crystal	case	functional	C-Ga bond length of the newly formed bond in the product [Å]	In-Ga distance in the product between the atoms that were meant to bond [Å]
otherwise clean GaP(110) surface	reaction In(CH3)2* → InCH3* + CH3* (decomposition of an adsorbed fragment; the group's CH3 moves to a surface Ga atom that is three or more bonds from its site, and its In atom bonds to a surface Ga atom that is three or more bonds from its site) at two bonded surface atoms (Ga-CH3 and P-In(CH3)2), periodic surface cell, 1.25 nm²	r2SCAN+rVV10	1.98	3.33